Calculated properties

| compound | space group | system | functional | remark | maximum zone-center phonon frequency (no LO-TO splitting) [cm⁻¹] | experiment |
|---|---|---|---|---|---|---|
| NaGeO6I | P312 | -2% equibiaxial strain in (0001) | DFT (r2SCAN) | without LO-TO splitting | 736 | - |
| La2Hf2O7 (LHO) | C2/m | - | DFT-PBEsol | without LO-TO splitting | 789 | La2Hf2O7 (pyrochlore, Fd-3m): highest zone-centre phonon 755 cm⁻¹ (powder, highest Raman-active mode, F2g, Raman spectroscopy) |